Calculated properties

O vacancy with added H near the interface of SiO2 on Si(001) (model 2), 0.8 Å into the Si from interface 1 by r2SCAN meta-GGA (remark: one site in one model; not checked against measurements) → BE w.r.t. interstitial H at 7.0 Å into Si (BE > 0 if bound, E_F = E_VBM of Si) 0.70 eV